First-principles data

Calculations on Co2Ni2Cu (R3m) (-0.75% biaxial strain in the (0001) plane) with PBE yield a N(E) within ~0.2 eV of EF of 1.000 states/eV per atom, a degree of spin polarisation around EF of -67.11 % and a maximum local spin moment of 1.634 μB.
Calculations on PdNiSn2 (Pmc21) (-3% uniaxial strain along [010]) with PBEsol (remark: doubtful) yield a strain energy per atom of 2.111 meV per atom.
Calculations on TlGa3AlAs5 (R3m) with r2SCAN yield a mass per unit volume of 5.583 g/cm³, an average nearest-neighbor distance of 2.474 Å, a unit cell dimension a of 4.086 Å, a c of 50.31 Å and an average nearest-neighbor distance at the 4-coordinate As site of 2.509 Å.
Calculations on gamma-InSe (R3m) with LDA yield an average volume per atom of 28.2 Å³ per atom.
Calculations on Ga2AlP3 (P3m1) (biaxially strained by +1% in the (0001) plane) with GFN1-xTB (tight binding) yield a lowest ω_opt(Γ) (< 0 if imaginary) of 66.78 1/cm.
With PBE, we obtain for a sheet of Fe2PbGeI2 (on the lattice of Al2PbGeI2) an average nearest-neighbor distance of 2.693 Å, a separation of the outermost nuclei along the surface normal of 7.380 Å and an average nearest-neighbor distance at the 6-coordinate Fe site of 2.756 Å.
Calculations on Na2PtGeO4 (P-3m1) with PET-OMat-S (machine-learned potential) yield a lowest ω_opt(Γ) (< 0 if imaginary) of -97.68 1/cm.
Calculations on HfTi7N8 (P2/m) (biaxially strained by -0.5% in the (100) plane) with PBEsol yield an average volume per atom of 9.5 Å³ per atom.
With rev-vdW-DF2, we obtain for Ca2BiTaO6 (Pmm2) a formation energy per atom of -2.57 eV atom⁻¹.
With PBE+D3(BJ), we obtain for NbSnReWS8 (Pmm2) a N(E) within ~0.4 eV of EF of 0.367 states/eV per atom.
With PBE, we obtain for TiWO5 (Pmn2_1) (biaxially strained by -1.5% in the (100) plane) a unit cell dimension a of 3.846 Å, a b of 3.860 Å, a c of 12.50 Å, a mass per unit volume of 5.578 g/cm³, an average nearest-neighbor distance of 1.818 Å and a smallest first-neighbour distance of tungsten of 1.781 Å.
Calculations on AlBSb2 (P-4m2) with r2SCAN0 yield a computed direct gap Eg,dir of 1.343 eV.
Calculations on rhombohedral LaAlO3 (R-3c) (biaxially strained by +3% in the (0001) plane) with LDA yield a directionally averaged hole effective mass (harmonic mean) of 1.016 m_e, a strain energy per atom of 24.96 meV per atom and an average of the two in-plane principal stresses (tension taken as positive) of 12.44 GPa.
With r2SCAN, we obtain for Al (I4_1/amd) a N(E) within ~0.2 eV of EF of 0.462 states/eV per atom and an average vF of 14.62 10⁵ m/s.
Calculations on ZrSnS2Se2 (C2) (-3% uniaxial strain along [010]) with PBEsol (remark: doubtful: it relaxed to a cell whose proportions differ from the given one's by over 8%) yield a computed direct gap Eg,dir of 1.152 eV.
Calculations on Na2MoSe4 (P-62m) with PBE yield a formation energy per atom of -0.55 eV atom⁻¹.
Calculations on CdHgTe2 (Pmc2_1) (ε_[100] = +2.4%, uniaxial) with r2SCAN yield a strain energy per atom of 2.226 meV per atom and a σ_uniaxial (tensile > 0) of 0.868 GPa.
Calculations on YOI (P4/nmm) (lattice parameters set to BiOI values) with PBE+D3(BJ) yield a computed direct gap Eg,dir of 3.598 eV.
Calculations on AuCuSn2 (Pmma) (ε_[010] = +3%, uniaxial) with WC yield a N(E) within ~0.2 eV of EF of 0.374 states/eV per atom.
Calculations on CsGaOSe (Pmm2) (at p = 1.5 GPa) with SCAN yield a computed band gap of 0.00 eV.
With PBE+U, we obtain for EuIrIn (Pnma) a formation energy per atom of -0.41 eV atom⁻¹.
With r2SCAN+rVV10, we obtain for CdI2-type PdTe2 a formation energy per atom of -0.35 eV atom⁻¹. As measured, PdTe2 (P-3m1) has a formation enthalpy of -75.75 kJ/mol (298.15 K, solution calorimetry).
With PBEsol, we obtain for SrAg4PSb (R3m) (-3% biaxial strain in the (0001) plane) a strain component in the direction normal to (0001) of 2.804 %.
With HSE06@PBE, we obtain for yavapaiite-type BaGeP2O8 (C2/m) (ε_[100] = -3%, uniaxial) a computed direct gap Eg,dir of 6.543 eV.